Computed values

We ran PBEsol on SnSi2CGe2 [Imm2, No. 44] and found that its E_form is 0.37 eV per atom.

We ran PBEsol on a neutral Sn interstitial in stannite Cu2CdSnSe4 [I-42m] (32-atom cell) and found that its largest displacement of a host atom is 1.834 Å.

When a (100) slab of Co4Ru3 [C2/m, No. 12] (12.4 Å film) is calculated with PBE, the density of states N(E) averaged over approximately EF ± 0.2 eV is 1.632 states/eV per atom.

When Bi on the Te site (Bi_Te) (3-fold site) in CdGdCsTe3 [Cmcm, No. 63] (1 in 18) is calculated with PBEsol, the net μ_spin per cell is 41 Bohr magnetons and the maximum local spin moment is 6.905 Bohr magnetons.